First-principles data

[r2SCAN+rVV10] γ-Zn3(PO4)2: calculated density = 4.09 g/cm3, cohesive energy Ec = 4.85 eV per atom; vs measured: Zn3(PO4)2 (monoclinic): density 4 g/cm³ (288 K)
[r²SCAN] Cu31Ag9 [P1]: calculated density = 9.51 g/cm3, formation energy with respect to competing phases = 90 meV/atom, cohesive energy Ec = 3.57 eV per atom, DOS at the Fermi level = 0.27 per eV per atom
[r²SCAN] Fe2VSi [Fm-3m]: calculated density = 7.12 g/cm3, formation energy with respect to competing phases = -23 meV/atom, cohesive energy Ec = 5.03 eV per atom, DOS at the Fermi level = 0.36 per eV per atom
[r²SCAN] CaRh [Cmcm, #63]: calculated density = 5.78 g/cm3, formation energy with respect to competing phases = 48 meV/atom, cohesive energy Ec = 4.11 eV per atom, DOS at the Fermi level = 0.47 per eV per atom
[r²SCAN] Lu2Rh3Ge [R-3m, #166]: calculated density = 11.88 g/cm3, formation energy with respect to competing phases = -2 meV/atom, cohesive energy Ec = 5.76 eV per atom, DOS at the Fermi level = 0.56 per eV per atom
[r2SCAN+rVV10] K2PbTe2 [C2/c]: calculated density = 4.24 g/cm3, formation energy with respect to competing phases = 57 meV/atom, cohesive energy Ec = 2.86 eV per atom
[PBE0] Be15FeO16 [Cm, #8]: calculated density = 3.26 g/cm3, formation energy with respect to competing phases = 44 meV/atom
[r²SCAN] Y3S4 [P6_3/m, #176]: calculated density = 3.28 g/cm3, formation energy with respect to competing phases = 105 meV/atom, cohesive energy Ec = 5.74 eV per atom, DOS at the Fermi level = 0.58 per eV per atom
[r²SCAN] Zn16PtSi15O48 [P1]: calculated density = 4.56 g/cm3, formation energy with respect to competing phases = 67 meV/atom, cohesive energy Ec = 5.28 eV per atom
[rev-vdW-DF2] HfTa2Se6 [C2/m, #12]: calculated density = 8.25 g/cm3, formation energy with respect to competing phases = 31 meV/atom, DOS at the Fermi level = 0.53 per eV per atom
[r²SCAN] Ag2BeSnSe4 [I-42m]: calculated density = 5.60 g/cm3, formation energy with respect to competing phases = 39 meV/atom, cohesive energy Ec = 3.28 eV per atom
[r²SCAN] ThGe2 [Cmcm, #63]: calculated density = 8.86 g/cm3, formation energy with respect to competing phases = 23 meV/atom, cohesive energy Ec = 5.22 eV per atom, DOS at the Fermi level = 0.33 per eV per atom; vs measured: density 8.66 g/cm³ (ZrSi2 type, X-ray)
[r²SCAN] Na5AgGe2S7 [C2/c, #15]: calculated density = 2.92 g/cm3, formation energy with respect to competing phases = -5 meV/atom, cohesive energy Ec = 3.41 eV per atom; vs measured: Na5AgGe2S7 (monoclinic): density 2.912 g/cm³ (calculated from lattice parameters)
[r2SCAN+rVV10] Ba5Bi2O2 [P4/mmm, #123]: calculated density = 6.19 g/cm3, formation energy with respect to competing phases = 42 meV/atom, cohesive energy Ec = 4.37 eV per atom
[r²SCAN] Y3Pt5 [P-62m, #189]: calculated density = 12.78 g/cm3, formation energy with respect to competing phases = -9 meV/atom, cohesive energy Ec = 6.36 eV per atom, DOS at the Fermi level = 0.35 per eV per atom
[r²SCAN] K2NiF4-type Rb2MgF4: calculated density = 3.98 g/cm3, formation energy with respect to competing phases = -9 meV/atom, cohesive energy Ec = 4.33 eV per atom
[r²SCAN] Hf4PdCu [Cmmm, #65]: calculated density = 12.90 g/cm3, formation energy with respect to competing phases = 6 meV/atom, cohesive energy Ec = 5.90 eV per atom, DOS at the Fermi level = 0.61 per eV per atom
[r²SCAN] TiS2 [P-3m1]: calculated density = 3.07 g/cm3, formation energy with respect to competing phases = -33 meV/atom, cohesive energy Ec = 5.03 eV per atom; vs measured: density 3.22 g/cm³ (hexagonal), cohesive energy 4.94 eV per atom (heats of formation)
[r²SCAN] Cu, nonmagnetic calculation: calculated density = 9.23 g/cm3, cohesive energy Ec = 3.89 eV per atom, DOS at the Fermi level = 0.285 per eV per atom; vs measured: Cu (Fm-3m): density 8.93 g/cm³ (wire), cohesive energy 3.51 eV per atom (0 K)
[r2SCAN+rVV10] Ca5Ga2As6 [Pbam, #55]: calculated density = 4.28 g/cm3, formation energy with respect to competing phases = -20 meV/atom, cohesive energy Ec = 3.87 eV per atom; vs measured: density 4.11 g/cm³ (orthorhombic, directly measured)
[r2SCAN+rVV10] LaGe [Cmcm]: calculated density = 6.61 g/cm3, formation energy with respect to competing phases = -20 meV/atom, cohesive energy Ec = 5.11 eV per atom, DOS at the Fermi level = 0.62 per eV per atom
[r2SCAN+U+rVV10] KGdCuO3 [C2/m]: calculated density = 6.01 g/cm3, formation energy with respect to competing phases = -18 meV/atom
[r2SCAN+rVV10] TbBiSe3 [Pnma, #62]: calculated density = 7.65 g/cm3, formation energy with respect to competing phases = 53 meV/atom
[r²SCAN] SrIr2Si2 [I4/mmm, #139]: calculated density = 9.84 g/cm3, formation energy with respect to competing phases = -122 meV/atom, cohesive energy Ec = 6.03 eV per atom, DOS at the Fermi level = 0.24 per eV per atom